According to rev-vdW-DF2//r2SCAN+rVV10, the reaction O-H* + Hf(NO3)4 → O-Hf(NO3)3* + HNO3 at a full inhibitor layer of bis(dimethylamino)dimethylsilane (bound by SiMe2(NMe2)2 + H* → SiC4H12N* + C2H7N; 2.1 per nm²), less one molecule per cell, on amorphous SiO2 with 4.1 OH/nm² (1.45 nm² cell) (remark: not checked against measurements; one patch of a glass that a learned potential made; the reference layer relaxed to a lower form; the slab has a lower form) has a transition-state energy (relative to the separated reactants) of -0.33 eV, an activation barrier (from the adsorbed state) of 0.32 eV, a shift of the transition-state energy by the inhibitor (inhibited less uninhibited surface, each at its best site) of -0.08 eV, a reaction energy (from the separated reactants to the adsorbed products) of -0.33 eV and a reaction energy (from the separated reactants to the separated products) of 0.11 eV.
At the optB88-vdW//r2SCAN+rVV10 level, the reaction Hf(OtBu)4 → Hf(OtBu)3* + OtBu* (Hf(OtBu)4 = tetrakis(tert-butoxo)hafnium) at a full inhibitor layer of bis(dimethylamino)dimethylsilane (bound by SiMe2(NMe2)2 → SiC6H17N2* + ½ H2; 1.9 per nm²), less one molecule per cell, on bare Ru(0001) surface (1.57 nm² cell) (remark: not checked against measurements) shows a transition-state energy (relative to the separated reactants) of 1.41 eV, an activation barrier (from the adsorbed state) of 3.11 eV and a shift of the transition-state energy by the inhibitor (inhibited less uninhibited surface, each at its best site) of 3.33 eV.
At the rev-vdW-DF2//r2SCAN+rVV10 level, the reaction Zr(NMe2)4 → C8H23N4Zr* + H* (by C-H scission; Zr(NMe2)4 = tetrakis(dimethylamido)zirconium) at a full inhibitor layer of (dimethylamino)trimethylsilane (bound by SiMe3(NMe2) → SiC5H14N* + ½ H2; 2.0 per nm²) on bare W(110) surface (1.48 nm² cell) (remark: not checked against measurements; an unconfirmed saddle; the inhibitors move aside, over an unknown barrier) shows a transition-state energy (relative to the separated reactants) of 0.38 eV, an activation barrier (from the adsorbed state) of 0.96 eV and a shift of the transition-state energy by the inhibitor (inhibited less uninhibited surface, each at its best site) of 3.58 eV.
According to rev-vdW-DF2//r2SCAN+rVV10, the reaction N-H* + WOCl4 → N-WCl4(OH)* on amorphous Si3N4 with 4.3 NH2 and 4.3 NH per nm² (1.16 nm² cell) (remark: r2SCAN+rVV10 missed its lab check on barriers; its edge-sharing tetrahedra may be unusually reactive; one patch of a glass that a learned potential made; other bonds change too; the slab has a lower form) has a transition-state energy (relative to the separated reactants) of -0.48 eV.